Relaxed structures from a DFT study of interstitial V at the perfect screw dislocation in Si (Fd-3m)

They can include metastable forms and reference structures, such as a clean host or a free molecule. Learned potentials proposed many of the starting structures, and made any amorphous part.

The defect in the dipole's cell (Si576V, charge -1, net moment 2 μB), relaxed in r2SCAN:
577
Lattice="20.3435 -18.8596 1.9249 19.8426 18.8596 -1.9245 0 0 15.3992" pbc="T T T"
Si 28.887 9.841 -0.925
Si 13.288 8.959 -0.715
Si 26.65 9.102 -0.717
Si 13.283 6.605 -0.64
Si 15.505 9.774 -0.565
Si 24.409 13.015 -0.573
Si 17.765 5.881 -0.469
Si 24.434 5.938 -0.521
Si 19.985 6.686 -0.454
Si 19.973 9.043 -0.497
Si 22.195 9.848 -0.534
Si 15.5 12.131 -0.536
Si 22.186 12.207 -0.482
Si 17.717 12.937 -0.446
Si 17.796 3.525 -0.326
Si 17.688 15.292 -0.306
Si 19.9 16.106 -0.282
Si 13.577 -0.45 0.048
Si 15.745 0.364 -0.034
Si 39.088 0.387 0.016
Si 19.822 18.455 -0.008
Si 5.584 0.437 0.091
Si 28.742 0.562 0.248
Si 24.639 -3.512 0.381
Si 13.509 -2.808 0.363
Si 5.48 2.781 0.366
Si 34.53 3.474 0.421
Si 26.857 -2.712 0.513
Si 32.312 2.654 0.562
Si 7.714 3.501 0.611
Si 11.31 -6.012 0.732
Si 11.323 -3.695 0.651
Si 7.709 5.874 0.702
Si 29.152 -6.694 0.821
Si 30.02 6.677 0.879
Si 30.025 9.036 0.942
Si 9.926 6.64 1.043
Si 9.927 9 0.959
Si 9.054 -6.666 1.063
Si 31.394 -5.993 1.137
Si 31.411 -3.655 1.175
Si 27.758 3.692 1.229
Si 27.764 6.015 1.174
Si 12.169 9.728 1.176
Si 25.538 9.877 1.248
Si 12.207 2.678 1.348
Si 14.413 5.843 1.336
Si 25.54 12.235 1.309
Si 6.761 -2.666 1.387
Si 16.635 6.648 1.433
Si 23.321 6.716 1.413
Si 16.626 9.005 1.381
Si 23.316 9.074 1.379
Si 18.847 9.808 1.429
Si 14.379 12.902 1.382
Si 4.539 -3.483 1.504
Si 33.605 -2.822 1.499
Si 25.575 2.793 1.529
Si 14.43 3.486 1.487
Si 21.103 5.91 1.483
Si 18.835 12.164 1.474
Si 21.053 12.97 1.468
Si 10.289 -0.546 1.608
Si 18.916 2.739 1.637
Si 21.126 3.553 1.617
Si 21.02 15.324 1.613
Si 33.596 -0.473 1.831
Si 23.341 -0.381 1.918
Si 35.779 0.35 1.928
Si 2.175 0.411 1.93
Si 12.411 0.355 1.884
Si 18.986 0.389 1.91
Si 25.508 0.431 1.852
Si 16.782 -0.43 1.957
Si 6.672 -0.341 2.036
Si 19.163 -16.122 2.197
Si 21.371 -15.307 2.213
Si 21.284 -3.541 2.204
Si 16.837 -2.783 2.187
Si 23.494 -2.726 2.246
Si 21.35 -12.953 2.341
Si 19.093 -6.701 2.34
Si 21.311 -5.895 2.346
Si 14.625 -3.587 2.294
Si 35.667 2.694 2.289
Si 4.351 3.567 2.294
Si 16.886 -12.219 2.39
Si 23.567 -12.154 2.411
Si 16.879 -9.861 2.435
Si 23.566 -9.797 2.439
Si 19.101 -9.057 2.387
Si 14.637 -5.942 2.427
Si 14.663 -13.023 2.489
Si 25.789 -6.643 2.5
Si 28.031 -3.523 2.536
Si 10.156 -2.768 2.519
Si 12.418 -9.086 2.641
Si 25.785 -8.996 2.57
Si 12.421 -6.738 2.642
Si 31.171 3.485 2.6
Si 28.024 -5.887 2.68
Si 28.762 0.585 2.693
Si 8.812 2.865 2.658
Si 31.159 5.849 2.728
Si 8.708 0.56 2.936
Si 28.903 9.823 2.926
Si 30.28 -2.894 3.046
Si 11.061 5.845 3.039
Si 32.521 -6.792 3.083
Si 7.935 -5.858 3.055
Si 28.92 2.878 3.063
Si 26.658 6.749 3.145
Si 26.66 9.097 3.143
Si 7.947 -3.49 3.167
Si 11.062 3.48 3.181
Si 13.289 6.625 3.224
Si 13.284 8.983 3.155
Si 24.445 5.936 3.33
Si 15.505 9.782 3.292
Si 22.191 9.842 3.319
Si 15.494 12.14 3.324
Si 24.405 13.004 3.276
Si 34.694 -3.605 3.437
Si 17.758 5.872 3.385
Si 19.978 6.68 3.399
Si 19.97 9.037 3.355
Si 22.184 12.199 3.368
Si 17.713 12.943 3.406
Si 3.388 -2.719 3.491
Si 15.568 2.698 3.472
Si 17.784 3.515 3.525
Si 24.463 3.578 3.453
Si 17.677 15.299 3.547
Si 36.902 -2.785 3.561
Si 30.47 -0.635 3.633
Si 22.252 2.771 3.558
Si 19.891 16.108 3.572
Si 26.793 -0.341 3.721
Si 3.234 -0.379 3.836
Si 32.576 0.311 3.824
Si 15.612 0.357 3.833
Si 22.304 0.42 3.833
Si 13.386 -0.458 3.934
Si 20.113 -0.4 3.859
Si 36.807 -0.439 3.874
Si 5.401 0.434 3.909
Si 39.03 0.372 3.884
Si 19.816 18.458 3.856
Si 22.481 -16.099 4.119
Si 17.96 -3.569 4.126
Si 20.171 -2.753 4.102
Si 18.035 -15.348 4.157
Si 24.653 -3.49 4.223
Si 13.495 -2.802 4.213
Si 5.47 2.793 4.217
Si 18.011 -12.991 4.292
Si 24.682 -12.94 4.34
Si 20.229 -12.182 4.276
Si 20.224 -9.825 4.314
Si 15.762 -6.726 4.34
Si 22.444 -6.661 4.295
Si 17.98 -5.924 4.26
Si 26.878 -2.676 4.333
Si 34.527 3.468 4.279
Si 15.762 -9.083 4.376
Si 22.446 -9.021 4.35
Si 24.666 -5.855 4.383
Si 32.322 2.63 4.406
Si 13.545 -12.241 4.46
Si 26.906 -12.162 4.505
Si 13.544 -9.888 4.518
Si 26.907 -9.81 4.512
Si 11.262 -3.523 4.465
Si 7.656 3.683 4.497
Si 11.27 -5.898 4.566
Si 7.67 6.001 4.568
Si 29.137 -6.711 4.672
Si 30.046 6.627 4.736
Si 29.136 -9.063 4.751
Si 9.93 9.024 4.812
Si 30.035 9 4.793
Si 9.056 -6.67 4.918
Si 9.923 6.666 4.89
Si 31.39 -6.057 4.973
Si 31.392 -3.746 5
Si 27.798 5.936 5.014
Si 12.161 9.776 5.047
Si 27.801 3.587 5.06
Si 25.536 9.871 5.099
Si 6.769 -2.693 5.209
Si 12.216 2.647 5.226
Si 14.412 5.829 5.189
Si 16.626 9.004 5.233
Si 23.316 9.067 5.228
Si 25.533 12.226 5.163
Si 14.373 12.933 5.237
Si 4.546 -3.499 5.348
Si 33.548 -2.814 5.342
Si 14.436 3.467 5.344
Si 21.104 5.907 5.331
Si 16.633 6.644 5.286
Si 23.323 6.709 5.261
Si 18.848 9.809 5.279
Si 18.839 12.166 5.321
Si 21.059 12.974 5.317
Si 25.599 2.79 5.373
Si 8.689 0.531 5.458
Si 18.917 2.737 5.482
Si 21.129 3.551 5.462
Si 21.031 15.331 5.456
Si 6.569 -0.37 5.742
Si 18.985 0.385 5.735
Si 25.722 0.443 5.672
Si 16.793 -0.435 5.759
Si 23.487 -0.365 5.761
Si 35.604 0.299 5.839
Si 2.183 0.413 5.821
Si 30.25 -0.73 5.935
Si 33.344 -0.508 5.867
Si 12.302 0.323 5.879
Si 16.834 -2.785 6.027
Si 19.136 -16.136 6.059
Si 21.354 -15.325 6.066
Si 14.622 -3.593 6.138
Si 21.306 -3.528 6.056
Si 23.525 -2.711 6.098
Si 4.353 3.572 6.147
Si 21.344 -12.969 6.193
Si 16.884 -12.219 6.241
Si 19.103 -9.052 6.24
Si 19.102 -6.695 6.194
Si 21.323 -5.885 6.199
Si 35.606 2.657 6.169
Si 14.666 -13.029 6.345
Si 23.564 -12.166 6.263
Si 16.881 -9.86 6.287
Si 23.561 -9.811 6.29
Si 25.78 -6.674 6.345
Si 14.637 -5.948 6.268
Si 25.786 -9.032 6.415
Si 12.413 -6.73 6.443
Si 27.995 -3.548 6.365
Si 8.822 2.754 6.363
Si 12.414 -9.088 6.461
Si 28.001 -5.903 6.53
Si 10.165 -2.882 6.511
Si 31.21 3.383 6.511
Si 31.182 5.788 6.597
Si 30.215 -2.882 6.806
Si 10.268 -0.577 6.786
Si 28.897 9.815 6.759
Si 7.92 -5.862 6.905
Si 28.934 2.834 6.945
Si 11.045 5.845 6.88
Si 32.503 -6.73 6.969
Si 7.917 -3.496 7.04
Si 11.031 3.478 7.003
Si 26.668 6.717 6.973
Si 13.284 8.971 6.994
Si 26.663 9.069 6.979
Si 13.281 6.614 7.065
Si 15.501 9.785 7.138
Si 24.412 13.013 7.13
Si 17.768 5.877 7.234
Si 24.449 5.924 7.173
Si 19.986 6.684 7.248
Si 19.976 9.041 7.204
Si 22.198 9.846 7.167
Si 15.493 12.146 7.165
Si 22.189 12.205 7.218
Si 34.669 -3.568 7.281
Si 3.406 -2.716 7.332
Si 28.933 0.533 7.287
Si 15.587 2.702 7.328
Si 24.471 3.567 7.297
Si 17.714 12.941 7.251
Si 36.889 -2.776 7.411
Si 22.256 2.765 7.401
Si 17.797 3.523 7.376
Si 17.684 15.297 7.381
Si 19.898 16.108 7.411
Si 22.322 0.413 7.643
Si 13.574 -0.454 7.749
Si 3.363 -0.374 7.691
Si 20.107 -0.401 7.69
Si 26.804 -0.387 7.682
Si 36.803 -0.425 7.699
Si 15.74 0.361 7.669
V 31.67 0.385 7.699
Si 39.011 0.382 7.719
Si 19.824 18.46 7.66
Si 5.59 0.442 7.789
Si 20.17 -2.752 7.946
Si 22.482 -16.093 7.974
Si 17.987 -15.368 8.017
Si 17.956 -3.564 7.972
Si 17.995 -13.006 8.144
Si 20.217 -12.192 8.124
Si 22.449 -6.662 8.146
Si 17.973 -5.92 8.108
Si 24.667 -3.496 8.078
Si 13.508 -2.812 8.062
Si 5.484 2.786 8.063
Si 24.69 -12.932 8.198
Si 20.222 -9.831 8.162
Si 15.757 -9.083 8.227
Si 22.445 -9.023 8.199
Si 15.753 -6.725 8.19
Si 24.675 -5.859 8.23
Si 26.902 -2.708 8.213
Si 34.468 3.473 8.155
Si 13.542 -12.235 8.312
Si 11.322 -3.701 8.35
Si 7.718 3.509 8.309
Si 26.906 -12.129 8.403
Si 13.529 -9.869 8.365
Si 26.913 -9.778 8.39
Si 11.31 -6.019 8.428
Si 7.713 5.884 8.4
Si 29.155 -6.661 8.524
Si 32.258 2.647 8.489
Si 29.148 -9.027 8.607
Si 30.033 6.652 8.569
Si 30.027 9.017 8.63
Si 9.929 6.655 8.742
Si 9.93 9.02 8.656
Si 9.058 -6.685 8.754
Si 31.368 -5.864 8.83
Si 31.344 -3.472 8.891
Si 27.793 3.607 8.92
Si 27.789 5.948 8.87
Si 12.161 9.781 8.867
Si 25.548 9.856 8.943
Si 12.208 2.677 9.046
Si 14.415 5.841 9.032
Si 25.545 12.22 9.006
Si 6.763 -2.664 9.084
Si 16.635 6.649 9.131
Si 23.33 6.707 9.106
Si 16.626 9.007 9.077
Si 23.322 9.066 9.075
Si 18.848 9.809 9.126
Si 14.366 12.962 9.063
Si 4.542 -3.484 9.204
Si 33.55 -2.669 9.172
Si 25.594 2.784 9.225
Si 14.43 3.484 9.185
Si 21.109 5.905 9.179
Si 18.836 12.165 9.167
Si 21.055 12.97 9.164
Si 10.288 -0.549 9.308
Si 30.001 -0.234 9.321
Si 18.924 2.736 9.333
Si 21.136 3.548 9.309
Si 21.024 15.325 9.303
Si 33.364 -0.265 9.411
Si 25.63 0.43 9.536
Si 23.429 -0.38 9.603
Si 2.177 0.417 9.612
Si 12.409 0.353 9.583
Si 18.995 0.385 9.599
Si 35.646 0.368 9.646
Si 16.789 -0.433 9.651
Si 6.676 -0.34 9.731
Si 19.143 -16.125 9.899
Si 21.357 -15.308 9.911
Si 21.298 -3.535 9.903
Si 16.839 -2.785 9.883
Si 23.515 -2.725 9.945
Si 21.346 -12.952 10.04
Si 19.098 -6.698 10.039
Si 21.318 -5.891 10.045
Si 14.625 -3.59 9.991
Si 35.657 2.714 9.998
Si 4.356 3.575 9.988
Si 16.877 -12.22 10.094
Si 23.566 -12.146 10.11
Si 16.879 -9.86 10.136
Si 23.574 -9.786 10.139
Si 19.101 -9.055 10.086
Si 14.636 -5.944 10.125
Si 14.654 -13.024 10.2
Si 25.811 -6.612 10.204
Si 10.156 -2.772 10.217
Si 12.417 -9.093 10.337
Si 25.795 -8.973 10.27
Si 12.419 -6.743 10.339
Si 28.069 -3.455 10.255
Si 28.052 -5.834 10.39
Si 8.815 2.866 10.355
Si 31.134 3.602 10.38
Si 31.139 5.933 10.48
Si 8.71 0.561 10.634
Si 28.899 9.825 10.612
Si 7.936 -5.864 10.745
Si 11.062 5.848 10.733
Si 32.504 -6.721 10.762
Si 30.248 -2.58 10.808
Si 28.906 2.914 10.844
Si 26.671 6.709 10.842
Si 13.283 8.992 10.833
Si 26.667 9.069 10.839
Si 7.946 -3.495 10.861
Si 11.064 3.482 10.878
Si 13.289 6.632 10.912
Si 24.448 5.927 11.026
Si 15.503 9.795 10.978
Si 22.193 9.841 11.013
Si 15.491 12.157 10.996
Si 24.406 13.003 10.969
Si 34.677 -3.527 11.089
Si 28.791 0.616 11.088
Si 24.468 3.571 11.148
Si 17.76 5.871 11.08
Si 19.98 6.679 11.093
Si 19.971 9.036 11.051
Si 22.184 12.199 11.064
Si 17.715 12.947 11.096
Si 36.906 -2.769 11.243
Si 3.391 -2.716 11.185
Si 15.57 2.696 11.168
Si 17.786 3.514 11.219
Si 17.688 15.303 11.225
Si 22.256 2.767 11.253
Si 19.902 16.11 11.261
Si 3.237 -0.376 11.521
Si 20.125 -0.401 11.541
Si 26.713 -0.363 11.525
Si 36.857 -0.416 11.496
Si 15.613 0.355 11.526
Si 22.323 0.415 11.502
Si 39.068 0.388 11.548
Si 19.84 18.46 11.531
Si 13.386 -0.46 11.63
Si 5.404 0.436 11.6
Si 32.519 0.397 11.604
Si 22.488 -16.093 11.808
Si 17.961 -3.567 11.823
Si 20.173 -2.752 11.796
Si 18.028 -15.34 11.86
Si 24.647 -3.495 11.937
Si 13.495 -2.804 11.91
Si 5.472 2.794 11.912
Si 18.01 -12.984 11.993
Si 24.689 -12.931 12.036
Si 20.229 -12.178 11.976
Si 20.226 -9.821 12.013
Si 22.448 -9.018 12.049
Si 15.763 -6.72 12.038
Si 22.445 -6.66 11.995
Si 17.981 -5.921 11.957
Si 34.523 3.501 11.984
Si 15.764 -9.074 12.076
Si 24.668 -5.855 12.087
Si 26.872 -2.692 12.06
Si 13.542 -12.22 12.17
Si 26.913 -12.148 12.202
Si 13.545 -9.873 12.221
Si 26.919 -9.791 12.211
Si 11.261 -3.525 12.163
Si 30.447 -0.501 12.21
Si 32.298 2.705 12.155
Si 7.658 3.683 12.193
Si 11.269 -5.9 12.263
Si 7.672 6.002 12.264
Si 29.163 -6.675 12.371
Si 29.149 -9.036 12.451
Si 30.005 6.705 12.453
Si 9.935 9.022 12.504
Si 30.016 9.054 12.502
Si 9.053 -6.669 12.609
Si 9.926 6.664 12.585
Si 31.406 -5.973 12.669
Si 31.408 -3.634 12.693
Si 12.169 9.766 12.73
Si 27.778 3.585 12.842
Si 27.782 5.943 12.759
Si 25.535 9.872 12.786
Si 6.768 -2.694 12.906
Si 12.216 2.647 12.923
Si 14.412 5.83 12.879
Si 16.624 9.008 12.921
Si 23.315 9.068 12.924
Si 25.531 12.227 12.855
Si 14.388 12.919 12.927
Si 4.545 -3.499 13.043
Si 14.437 3.468 13.038
Si 21.102 5.907 13.027
Si 16.633 6.646 12.979
Si 23.321 6.71 12.955
Si 18.848 9.811 12.974
Si 18.836 12.169 13.015
Si 21.058 12.975 13.013
Si 33.597 -2.775 13.055
Si 25.569 2.795 13.093
Si 8.686 0.53 13.157
Si 18.914 2.738 13.178
Si 21.127 3.551 13.156
Si 21.028 15.332 13.154
Si 6.563 -0.371 13.439
Si 33.672 -0.419 13.435
Si 18.986 0.386 13.418
Si 25.614 0.446 13.41
Si 16.793 -0.433 13.451
Si 23.415 -0.373 13.473
Si 2.199 0.415 13.509
Si 35.841 0.37 13.5
Si 12.304 0.323 13.576
Si 19.163 -16.122 13.742
Si 16.833 -2.783 13.724
Si 21.374 -15.314 13.758
Si 14.622 -3.59 13.837
Si 21.291 -3.532 13.757
Si 23.504 -2.718 13.802
Si 35.679 2.71 13.836
Si 4.358 3.57 13.844
Si 21.355 -12.958 13.888
Si 16.887 -12.206 13.943
Si 19.104 -9.049 13.938
Si 19.098 -6.694 13.893
Si 21.317 -5.888 13.897
Si 23.574 -12.157 13.96
Si 16.883 -9.851 13.987
Si 23.57 -9.801 13.988
Si 25.794 -6.66 14.049
Si 14.637 -5.943 13.967
Si 14.666 -13.005 14.053
Si 25.797 -9.021 14.115
Si 12.413 -6.721 14.144
Si 28.022 -3.519 14.096
Si 8.82 2.752 14.062
Si 12.411 -9.075 14.165
Si 28.022 -5.883 14.231
Si 10.165 -2.882 14.21
Si 31.129 3.489 14.179
Si 31.137 5.86 14.293
Si 10.268 -0.576 14.484
Si 32.518 -6.745 14.638
Si 7.919 -5.861 14.602
Si 30.281 -2.939 14.607
Si 30.447 -0.62 14.598
Si 11.044 5.841 14.577
Si 7.915 -3.496 14.738
Si 28.905 2.778 14.745
Si 11.031 3.475 14.7
Si 26.64 6.76 14.68
Si 34.72 -3.586 14.966
Si 3.404 -2.717 15.03
Si 15.586 2.706 15.026
Si 24.446 3.582 15.008
Si 36.93 -2.783 15.103
Si 22.236 2.772 15.105
Si 22.267 0.418 15.349
Si 3.355 -0.376 15.394
Si 20.07 -0.402 15.39
Si 26.642 -0.386 15.401
Si 36.914 -0.435 15.389
Si 32.471 0.326 15.363
Si 20.158 -2.753 15.646
Si 22.489 -16.092 15.67
Si 18.044 -15.335 15.704
Si 17.948 -3.564 15.672
Si 18.018 -12.982 15.839
Si 20.235 -12.179 15.822
Si 22.44 -6.667 15.844
Si 17.97 -5.92 15.808
Si 24.691 -12.935 15.896
Si 20.227 -9.824 15.861
Si 15.756 -9.079 15.927
Si 22.447 -9.023 15.897
Si 15.751 -6.722 15.89
Si 24.662 -5.871 15.93
Si 13.528 -12.223 16.014
Si 26.906 -12.139 16.102
Si 13.527 -9.86 16.067
Si 26.91 -9.79 16.089
Si 29.147 -9.053 16.304
